Formula, Case, Theory, Shortest Nb-Cl distance [Å], Nb-N distance [Å]
gaseous NbCl5(NMe3)⁺, "doublet, in loosely held pieces, cation of: pentachloro(trimethylamine)niobium", ωB97X-D3(BJ), 2.228, 4.998